Calculated properties

Sn_{Hf}–Sn_{Hf} in baddeleyite-type hafnia (charge +1, spin 1/2, about C1 symmetry, nucleus: Sn with 7 O at 2.03 to 2.36 Å, part of the defect, 2.17 Å from the atom with the most spin) was studied in hybrid DFT (HSE06) (remark: the isotropic part lacks core polarization), where its principal ¹¹⁹Sn hyperfine value (smallest in size) equals 116 MHz, its principal ¹¹⁹Sn hyperfine value (middle in size) equals 120 MHz and its principal ¹¹⁹Sn hyperfine value (largest in size) equals 134 MHz.